Crystal; Space group; Theory; Atomic volume [Å3/atom]
Rb2Pd(IO3)6; R-3; DFT (r2SCAN); 16.0
monoclinic Rh3BaSb2; C2/m; DFT (r2SCAN); 21.2